Calculated properties

Formula  Space group  Theory  Remark  LiSrCuF₆–LiSrCuCl₆ mixing energy (P312 endmembers as reference) [meV per atom]
LiSrCuCl₃F₃  P1  r2SCAN meta-GGA  not the ground state; doubtful: the cell and its end members may not have kept one structure  7.955